- reaction of WCl6 with CH3SH to form W(CH3S)Cl5 and HCl in the gas phase: CCSD(T)//ωB97X-D3(BJ) (ωB97X-V for some structures) (remark: the same calculation in ωB97M-V missed its lab check on activation energies; its basis overbinds saddles with such heavy atoms, so the barrier is probably too low) activation enthalpy ΔH‡ at 298 K for the singlet pathway from isolated reactants 80.6 kJ/mol
- the gas-phase protolysis TaH2(CH3)Cl2 + H2 → TaH3Cl2 + CH4: CCSD(T)//ωB97X-D3(BJ) (remark: the same calculation in ωB97M-V missed its lab check on activation energies; its basis overbinds saddles with such heavy atoms, so the barrier is probably too low) activation enthalpy ΔH‡ at 298 K for the singlet pathway from isolated reactants 64.5 kJ/mol
- reaction of In(CH3O)2(CH3) with CH3OH to form In(CH3O)3 and CH4 in the gas phase: CCSD(T)//ωB97X-D3(BJ) (remark: the same calculation in ωB97M-V missed its lab check on activation energies; its basis overbinds saddles with such heavy atoms, so the barrier is probably too low) activation enthalpy ΔH‡ at 298 K for the singlet pathway from isolated reactants 68.8 kJ/mol
- metathesis reaction SiHCl2CH2CH3 + Zn(C2H5)2 → SiCl2(CH2CH3)2 + ZnH(C2H5) in the gas phase: PW6B95-D3(BJ)//ωB97X-D3(BJ) (remark: not checked against measurements) activation enthalpy ΔH‡ at 298 K for the singlet pathway from isolated reactants 100.2 kJ/mol
- reaction of MoI4 with H2O2 to form Mo(OOH)I3 and HI in the gas phase: PW6B95-D3(BJ)//ωB97X-D3(BJ) (remark: the same calculation in ωB97M-V missed its lab check on activation energies) enthalpy barrier at 298 K with respect to the free reactants on the triplet potential energy surface 30.6 kJ/mol
- the gas-phase protolysis Ta(CH3)3Cl2 + PH3 → Ta(CH3)2(PH2)Cl2 + CH4: r²SCAN-D4//ωB97X-D3(BJ) (remark: the same calculation in ωB97M-V missed its lab check on activation energies) activation enthalpy ΔH‡ at 298 K for the singlet pathway from isolated reactants 82.7 kJ/mol
- the gas-phase abstraction Ti(CH3)2Cp2 + H → Ti(CH2)(CH3)Cp2 + H2: ωB97M-V//ωB97X-D3(BJ) (remark: this method missed its lab check on activation energies) ΔH‡ (298 K, doublet path, vs. separated reactants) 20.2 kJ/mol
- metathesis reaction BBr3 + SiH2Cl2 → BHBr2 + SiHBrCl2 in the gas phase: CCSD(T)//ωB97X-D3(BJ) (remark: not checked against measurements; its basis overbinds saddles with such heavy atoms, so the barrier is probably too low) activation enthalpy ΔH‡ at 298 K for the singlet pathway from isolated reactants 84.6 kJ/mol
- the gas-phase oxidative addition RhCl(CO) + PH3 → RhH(PH2)Cl(CO): CCSD(T)//ωB97X-D3(BJ) (remark: the same calculation in ωB97M-V missed its lab check on activation energies; its basis overbinds saddles with such heavy atoms, so the barrier is probably too low) enthalpy barrier at 298 K with respect to the free reactants on the triplet potential energy surface -16.4 kJ/mol
- the gas-phase abstraction Cu(P(CH3)3)Cp + NH2 → Cu(P(CH2)(CH3)2)Cp + NH3: ωB97M-V//ωB97X-D3(BJ) (remark: this method missed its lab check on activation energies) ΔH‡ (298 K, doublet path, vs. separated reactants) -7.2 kJ/mol
- GeH4 oxidative addition at Rh(Me-amd)(CO)2 forming RhH(Me-amd)(GeH3)(CO)2 in the gas phase, Me-amd: N,N'-dimethylacetamidinate: PBE0-D3(BJ)//ωB97X-D3(BJ) (remark: the same calculation in ωB97M-V missed its lab check on activation energies) activation enthalpy ΔH‡ at 298 K for the singlet pathway from isolated reactants 35.8 kJ/mol
- metathesis reaction WBr5 + SiH2Cl2 → WHBr4 + SiHBrCl2 in the gas phase: r²SCAN-D4//ωB97X-D3(BJ) (remark: not checked against measurements; strong spin-orbit coupling is left out) ΔH‡ (298 K, doublet path, vs. separated reactants) 52.4 kJ/mol
- reaction of BBr3 with PH3 to form BBr2PH2 and HBr in the gas phase: ωB97M-V//ωB97X-D3(BJ) (remark: this method missed its lab check on activation energies) activation enthalpy ΔH‡ at 298 K for the singlet pathway from isolated reactants 113.4 kJ/mol
- gas-phase abstraction Ru(MeCp)2 + CH3 → Ru(cyclo[C(CH2)CHCHCHCH])(MeCp) + CH4: r²SCAN-D4//ωB97X-D3(BJ) (remark: the same calculation in ωB97M-V missed its lab check on activation energies) ΔH‡ (298 K, doublet path, vs. separated reactants) 23.7 kJ/mol
- the gas-phase protolysis MoO2(acac)2 + HI → MoO2(acac)I + Hacac, Hacac: acetylacetone (enol), acac: acetylacetonate: PBE0-D3(BJ)//ωB97X-D3(BJ) (remark: the same calculation in ωB97M-V missed its lab check on activation energies) activation enthalpy ΔH‡ at 298 K for the singlet pathway from isolated reactants 35.8 kJ/mol
- reaction of Pt(CH2CHCH2)2 with CH3SH to form Pt(CH2CHCH2)(CH3S) and CH3CHCH2 in the gas phase: PBE0-D3(BJ)//ωB97X-D3(BJ) (remark: the same calculation in ωB97M-V missed its lab check on activation energies; the saddle lies below the separated products) activation enthalpy ΔH‡ at 298 K for the singlet pathway from isolated reactants -13.2 kJ/mol
- reaction of Ga(CH3)(OH)2 with H2O to form Ga(OH)3 and CH4 in the gas phase: r²SCAN-D4//ωB97X-D3(BJ) (remark: the same calculation in ωB97M-V missed its lab check on activation energies) activation enthalpy ΔH‡ at 298 K for the singlet pathway from isolated reactants 51.1 kJ/mol
- the gas-phase abstraction Al(CH3CH(CH3)O)(CH3)2 + O → Al(CH3CH(CH3)O)(CH2)(CH3) + OH: ωB97M-V//ωB97X-D3(BJ) (remark: this method missed its lab check on activation energies; the saddle lies below the separated products) enthalpy barrier at 298 K with respect to the free reactants on the triplet potential energy surface -104.6 kJ/mol
- gas-phase proton-transfer ligand exchange between VOCl3 and HN(CH3)2 forming VO(N(CH3)2)Cl2 + HCl: CCSD(T)//ωB97X-D3(BJ) (remark: the same calculation in ωB97M-V missed its lab check on activation energies; its basis overbinds saddles with such heavy atoms, so the barrier is probably too low) activation enthalpy ΔH‡ at 298 K for the singlet pathway from isolated reactants 31.9 kJ/mol
- the gas-phase oxygen transfer IrCl3 + N2O → IrOCl3 + N2: PBE0-D3(BJ)//ωB97X-D3(BJ) (remark: the same calculation in ωB97M-V missed its lab check on activation energies; strong spin-orbit coupling is left out; a far lower saddle may exist) enthalpy barrier at 298 K with respect to the free reactants on the triplet potential energy surface 52.8 kJ/mol
- gas-phase silylation reaction NbCl5 + Si2Cl6 → Nb(SiCl3)Cl4 + SiCl4: r²SCAN-D4//ωB97X-D3(BJ) (remark: not checked against measurements) activation enthalpy ΔH‡ at 298 K for the singlet pathway from isolated reactants 168.4 kJ/mol
- gas-phase protolysis NbH3Cp2 + N2H4 → NbH3(NH2NH)Cp + CpH: ωB97M-V//ωB97X-D3(BJ) (remark: this method missed its lab check on activation energies) activation enthalpy ΔH‡ at 298 K for the singlet pathway from isolated reactants 133.5 kJ/mol
- Rh(acac) + HBr → RhH(acac)Br (oxidative addition, gas phase), acac: acetylacetonate: PBE0-D3(BJ)//ωB97X-D3(BJ) (remark: the same calculation in ωB97M-V missed its lab check on activation energies; a ground state's spin is unsure) enthalpy barrier at 298 K with respect to the free reactants on the triplet potential energy surface -38.1 kJ/mol
- gas-phase redistribution reaction SiH2F2 + SiH4 → 2 SiH3F: ωB97M-V//ωB97X-D3(BJ) (remark: not checked against measurements) activation enthalpy ΔH‡ at 298 K for the singlet pathway from isolated reactants 161.9 kJ/mol
- gas-phase silylation Ru(C2H5)Cp(CO)2 + SiH2Cl2 → Ru(SiHCl2)Cp(CO)2 + C2H6: ωB97M-V//ωB97X-D3(BJ) (remark: not checked against measurements; part of the path wasn't followed, so the barrier may be higher; a lower saddle may exist) activation enthalpy ΔH‡ at 298 K for the singlet pathway from isolated reactants 154.1 kJ/mol
- B(CH2)(CH3)2 + NH3 abstraction channel of the gas-phase B(CH3)3 + NH2 reaction: r²SCAN-D4//ωB97X-D3(BJ) (remark: the same calculation in ωB97M-V missed its lab check on activation energies) ΔH‡ (298 K, doublet path, vs. separated reactants) 2.4 kJ/mol
- gas-phase reaction Hf(CH3O)(MeCp)2(CH3) + B(OH)(OSiH3)2 → Hf(OB(OSiH3)2)(CH3O)(MeCp)2 + CH4, second reactant: a molecular model of boron's hydroxyl; surface modeled: silica: PW6B95-D3(BJ)//ωB97X-D3(BJ) (remark: not checked against measurements; another of the model's groups binds in the highest saddle, which may lie too low) activation enthalpy ΔH‡ at 298 K for the singlet pathway from isolated reactants 11.1 kJ/mol
- reaction of SiCl3OH with H2O to form SiCl2(OH)2 and HCl in the gas phase: ωB97M-V//ωB97X-D3(BJ) (remark: this method missed its lab check on activation energies; part of the path wasn't followed, so the barrier may be higher) activation enthalpy ΔH‡ at 298 K for the singlet pathway from isolated reactants 63.0 kJ/mol
- gas-phase protolysis Ti(CH3)2Cp2 + CH3OH → Ti(CH3O)(CH3)2Cp + CpH: r²SCAN-D4//ωB97X-D3(BJ) (remark: the same calculation in ωB97M-V missed its lab check on activation energies; part of the path wasn't followed, so the barrier may be higher) activation enthalpy ΔH‡ at 298 K for the singlet pathway from isolated reactants 57.7 kJ/mol
- gas-phase formation of IrH(acac)(PH2)(CO)2 from Ir(acac)(CO)2 and PH3 via oxidative addition, acac: acetylacetonate: PBE0-D3(BJ)//ωB97X-D3(BJ) (remark: the same calculation in ωB97M-V missed its lab check on activation energies) activation enthalpy ΔH‡ at 298 K for the singlet pathway from isolated reactants 77.1 kJ/mol
- the gas-phase oxidative addition Ir(acac)(CO)2 + GeH4 → IrH(GeH3)(acac)(CO)2, acac: acetylacetonate: PBE0-D3(BJ)//ωB97X-D3(BJ) (remark: the same calculation in ωB97M-V missed its lab check on activation energies) activation enthalpy ΔH‡ at 298 K for the singlet pathway from isolated reactants 63.4 kJ/mol
- gas-phase protolysis Pt(CH3)3Cp + CH3CH2OH → Pt(CH3CH2O)(CH3)2Cp + CH4: ωB97M-V//ωB97X-D3(BJ) (remark: this method missed its lab check on activation energies) activation enthalpy ΔH‡ at 298 K for the singlet pathway from isolated reactants 180.7 kJ/mol